{"formula": "a free-standing (101) film of 8 cation layers cut from polar orthorhombic (Pca21) Hf0.5Zr0.5O2", "case": "polar axis c, Hf and Zr in alternate planes, in-plane lattice relaxed, with areas as cut, bare, faces named by its polarization as cut", "xc": "r2SCAN on r2SCAN+rVV10 geometries", "remark": "not checked against measurements", "relative energy of the parent bulk polymorph, referenced to bulk monoclinic P21/c [meV per cation]": 54.6}
{"formula": "a free-standing (101) film of 2 cation layers cut from polar orthorhombic (Pmn21) HfO2", "case": "indexed on a 3.4 × 5.1 × 3.8 Å cell, bare, faces named by its polarization as cut", "xc": "PBEsol on r2SCAN+rVV10 geometries", "remark": "not checked against measurements", "relative energy of the parent bulk polymorph, referenced to bulk monoclinic P21/c [meV per cation]": 115.1}
{"formula": "free-standing ZrO2 slab (parent phase: tetragonal P42/nmc, orientation: (101), cation layers: 5)", "case": "indexed on a 3.6 × 3.6 × 5.2 Å cell, with 4 × (O replaced by 2 F) on each face per 45 Å² cell", "xc": "one-shot HSE06 on r2SCAN+rVV10 orbitals and geometries", "remark": "not checked against measurements", "relative energy of the parent bulk polymorph, referenced to bulk monoclinic P21/c [meV per cation]": 96.6}